{"formula": "MgCu2-type SrPt2", "case": "neutral H interstitial defect, 24-site supercell", "xc": "GGA-PBE", "density of states within about 0.4 eV of the Fermi energy [states/eV per atom]": 0.548}
{"formula": "GeSb2Te4 (GST124)", "sg": "No. 160", "case": "atomically thin sheet, 1 layer thick", "xc": "DFT-LDA", "remark": "doubtful", "electron affinity (EA) [eV]": 4.4}
{"formula": "CuIn2", "sg": "No. 12", "case": "(010) facet, slab thickness = 8.6 Å", "xc": "RPBE", "remark": "doubtful", "density of states within about 0.2 eV of the Fermi energy [states/eV per atom]": 0.499}
{"formula": "KNaI2", "sg": "R-3m", "xc": "DFT-LDA", "atomic volume [Å3/atom]": 35}
{"formula": "Ba2TiSnO6", "sg": "No. 225", "xc": "HSEsol", "calculated bandgap [eV]": 4.2}
{"formula": "ScGa2AlO6", "sg": "R3", "xc": "r²SCAN", "E_form [eV atom⁻¹]": -2.8}
{"formula": "ScCuSi", "sg": "No. 157", "case": "Ti substitutional on Sc, 1 out of 9", "xc": "GGA-PBEsol", "density of states within about 0.4 eV of the Fermi energy [states/eV per atom]": 0.288}
{"formula": "HfZr2TiO8", "sg": "No. 82", "case": "Bi substitutional on Hf, 1 out of 4", "xc": "r²SCAN", "lattice parameter a [Å]": 5.053, "c [Å]": 10.51, "doped-site bond distance d_avg, averaged over the 4 nearest neighbours [Å]": 2.166, "volumetric strain based on volume per atom [%]": 1.478}
{"formula": "ordered W0.75Mo0.25Se2", "sg": "No. 6", "xc": "GGA-PBE", "remark": "doubtful: it includes the strain energy of another functional's geometry", "E_form [eV atom⁻¹]": -0.5}
{"formula": "ordered Ta0.5Nb0.5Se4", "sg": "No. 89", "case": "(100) facet, slab thickness = 11.8 Å", "xc": "r²SCAN", "workfunction [eV]": 5.4}
{"formula": "ordered Ga0.8Al0.2P", "sg": "No. 119", "case": "(100) facet, slab thickness = 7.8 Å", "xc": "RPBE", "calculated bandgap [eV]": 1.4}
{"formula": "Sb2STe2", "sg": "No. 160", "xc": "BLYP", "remark": "doubtful", "electron band mass [m₀]": 0.11}